DFT results

rhombohedral scandium(III) telluride (Sc2Te3) in R-3m
functional: r2SCAN+rVV10
density: 5.24 g/cm³
energy above competing phases: 58 meV/atom
cohesive energy: 4.57 eV/atom
experiment: Sc2Te3 (hexagonal): density = 5.29 g/cm³ (298 K); Sc2Te3 (phase not stated): cohesive energy = 4.38 eV per atom (heats of formation)

monoclinic Sc5Se6S2 in P2_1
functional: r2SCAN+rVV10
density: 4.12 g/cm³
energy above competing phases: 95 meV/atom
cohesive energy: 5.21 eV/atom
states at Fermi level: 0.34 per eV per atom

Sr6CdZr(BO3)6 in R-3
functional: r²SCAN
density: 4.45 g/cm³
energy above competing phases: 0 meV/atom
cohesive energy: 6.30 eV/atom

orthorhombic TiAlSi in Fdd2
functional: r²SCAN
density: 3.75 g/cm³
energy above competing phases: 191 meV/atom
cohesive energy: 4.68 eV/atom
states at Fermi level: 0.68 per eV per atom

orthorhombic Ge3SiTe4 in Pmn2_1
functional: r2SCAN+rVV10
density: 5.96 g/cm³
energy above competing phases: 110 meV/atom
cohesive energy: 3.32 eV/atom

tetragonal SrAu2O4 in I4_1/a
functional: r²SCAN
density: 9.21 g/cm³
energy above competing phases: -220 meV/atom
cohesive energy: 4.10 eV/atom

monoclinic PbFe7Sc15InS32 in Cm
functional: r²SCAN
density: 3.38 g/cm³
energy above competing phases: 40 meV/atom
cohesive energy: 5.07 eV/atom

tetragonal BaPbTe2 in P4_12_12
functional: r2SCAN+rVV10
density: 6.31 g/cm³
cohesive energy: 3.85 eV/atom

rhombohedral Cu3S2 in R-3m
functional: r²SCAN
density: 5.43 g/cm³
energy above competing phases: 26 meV/atom
cohesive energy: 3.76 eV/atom
states at Fermi level: 0.53 per eV per atom

monoclinic Sr7CrTa4V4O24 in Pc
functional: r2SCAN+U
density: 6.56 g/cm³
energy above competing phases: 35 meV/atom

trigonal La2PtAuBi2 in P-3m1
functional: r2SCAN+D4
density: 11.04 g/cm³
energy above competing phases: 81 meV/atom
states at Fermi level: 0.32 per eV per atom

Tl4Al6SiO13 in I-4c2
functional: r²SCAN
density: 5.27 g/cm³
energy above competing phases: 59 meV/atom
cohesive energy: 5.57 eV/atom

tetragonal LiBaGaAl2N4 in P4_2/m
functional: r2SCAN+rVV10
density: 4.90 g/cm³
energy above competing phases: 43 meV/atom
cohesive energy: 4.85 eV/atom

LiMnPO4 in I212121
functional: r2SCAN+U
density: 3.27 g/cm³
energy above competing phases: 41 meV/atom
experiment: LiMnPO4 (lithiophilite, Pnma): density = 3.34 g/cm³ (specific gravity)

trigonal Lu4Co7Ga in P-3m1
functional: r²SCAN
density: 10.76 g/cm³
energy above competing phases: 6 meV/atom
cohesive energy: 4.70 eV/atom
states at Fermi level: 0.67 per eV per atom

ThCr2Si2-type SmCo2Si2
functional: r²SCAN
density: 7.23 g/cm³
energy above competing phases: -85 meV/atom
states at Fermi level: 0.46 per eV per atom